First-principles data

O adatom on clean Ni(111) (coverage 1.20 per nm²) was studied in r2SCAN+rVV10, where its shortest O(adsorbate)-Ni(surface) bond length equals 1.82 Å.
Within rev-vdW-DF2, CO2 adsorbed at the Ni-terminated (100) face of δ-Ni2Si, with axes b < a < c is found to have a shortest adsorbate-to-substrate O–Ni bond distance of 2.02 Å, a shortest adsorbate-to-substrate C–Ni bond distance of 1.91 Å and a maximum O-C bond length within the adsorbate of 1.24 Å.
Within r2SCAN+rVV10, O2 on clean NiAl(110) (coverage 1.08 per nm², reacted: split into 2 × O (on Al and Ni), 1 O-O bond opened) is found to have a shortest O(adsorbate)-Ni(surface) bond length of 1.96 Å and a shortest O(adsorbate)-Al(surface) bond length of 1.80 Å.